First-principles data

gas-phase abstraction Rh(C5H4Et)(CO)2 + OH -> Rh(cyclo[C(CHCH3)CHCHCHCH])(CO)2 + H2O | transition-state theory with Eckart tunneling on ωB97M-V//ωB97X-D3(BJ) (remark: not checked against measurements; overstated, as the saddle lies below the reactants) | log10 per-collision reaction probability (HPL, 100 °C) -0.9 | log10 per-collision reaction probability (HPL, 200 °C) -1.5 | log10 per-collision reaction probability (HPL, 300 °C) -2.0 | log10 per-collision reaction probability (HPL, 400 °C) -2.2
protonolysis reaction RuO(NH2)2F2(g) + NH3(g) → RuO(NH2)3F(g) + HF(g) | transition-state theory with Eckart tunneling on ωB97M-V//ωB97X-D3(BJ) (ωB97X-V for some structures) (remark: this method missed its lab check on rates) | log10 per-collision reaction probability (HPL, 100 °C) -9.2 | log10 per-collision reaction probability (HPL, 200 °C) -8.3 | log10 per-collision reaction probability (HPL, 300 °C) -7.7 | log10 per-collision reaction probability (HPL, 400 °C) -7.2
protonolysis reaction NbF5(g) + CH3CH2OH(g) → Nb(CH3CH2O)F4(g) + HF(g) | transition-state theory with Eckart tunneling on ωB97M-V//ωB97X-D3(BJ) (remark: this method missed its lab check on rates; overstated, as the saddle lies below the reactants) | log10 per-collision reaction probability (HPL, 100 °C) -4.5 | log10 per-collision reaction probability (HPL, 200 °C) -4.7 | log10 per-collision reaction probability (HPL, 300 °C) -4.8 | log10 per-collision reaction probability (HPL, 400 °C) -4.9